{"formula": "wurtzite GaN with Zn on 25% of the cation sites and Ge on 25% of the cation sites", "case": "stress-free, one quasi-random Ga24Zn12Ge12N48 cell", "xc": "DFT-r2SCAN", "remark": "the same calculation in r2SCAN+rVV10 missed its lab check", "εxx^∞ (x ⊥ c)": 5.76, "ε∞,∥": 5.96}
{"formula": "Sr and Ge co-doped wurtzite GaN (4.17% and 4.17% of cation sites, respectively)", "case": "zero pressure, one Ga44Sr2Ge2N48 SQS", "xc": "r²SCAN+rVV10", "remark": "this method missed its lab check", "εxx^∞ (x ⊥ c)": 5.52, "ε∞,∥": 5.66}
{"formula": "Be and Zr co-doped wurtzite GaN (25% and 25% of cation sites, respectively)", "case": "zero pressure, one Ga24Be12Zr12N48 SQS", "xc": "DFT-r2SCAN", "remark": "the same calculation in r2SCAN+rVV10 missed its lab check", "εxx^∞ (x ⊥ c)": 6.10, "ε∞,∥": 6.23}
{"formula": "Na and Al co-doped wurtzite ZnO (25% and 25% of cation sites, respectively)", "case": "zero pressure, one Zn24Na12Al12O48 SQS", "xc": "r²SCAN+rVV10", "remark": "this method missed its lab check", "εxx^∞ (x ⊥ c)": 3.43, "ε∞,∥": 3.48}